Simulation summary

Compound  Symmetry  System  Theory  Phononic part of the thermal conductivity [W/m·K]  Isotopically pure lattice thermal conductivity [W/m·K]  Lattice thermal conductivity κ_L for 100 nm grains [W/m·K]  Thermal diffusivity of the lattice [mm²/s]  Constant-volume heat capacity [MJ/(m³ K)]  Mode-heat-capacity-weighted average anharmonic linewidth as a percentage of frequency
Sr3Ta6Si4O26  P-62m, No. 189  at T = 300 K  r²SCAN  1.5  1.5  1.4  0.66  2.21  5.8